Calculated properties

orthorhombic AlLuSi in Cmcm, no. 63 ((111) top surface, current along [1-10], single crystal with fully diffuse surfaces) was studied in r2SCAN + a Boltzmann size-effect model (remark: not checked against measurements; its bulk resistivity comes from a calculation that missed its lab check), where its thin-film resistivity at 295 K (5 nm thick) equals 56.7 μΩ cm, its thin-film resistivity at 295 K (10 nm thick) equals 40.6 μΩ cm and its thin-film resistivity at 295 K (20 nm thick) equals 32.0 μΩ cm.
Within RPBE + a Boltzmann size-effect model, Lu2Au2In in P4/mbm ((111) top surface, current in that plane and perpendicular to [10-1], single crystal with fully diffuse surfaces) (remark: not checked against measurements; its bulk resistivity comes from a calculation that missed its lab check; the phonons aren't converged; the lattice has imaginary phonons at 295 K in one or more functionals) is found to have a thin-film resistivity at 295 K (5 nm thick) of 76.9 μΩ cm, a thin-film resistivity at 295 K (10 nm thick) of 63.5 μΩ cm and a thin-film resistivity at 295 K (20 nm thick) of 56.9 μΩ cm.
D1a Ni₄W ((101) top surface, current along [11-1], single crystal with fully diffuse surfaces) was studied in r2SCAN + a Boltzmann size-effect model (remark: not checked against measurements; its bulk resistivity comes from a calculation that missed its lab check), where its thin-film resistivity at 295 K (5 nm thick) equals 46.1 μΩ cm, its thin-film resistivity at 295 K (10 nm thick) equals 38.1 μΩ cm and its thin-film resistivity at 295 K (20 nm thick) equals 34.0 μΩ cm.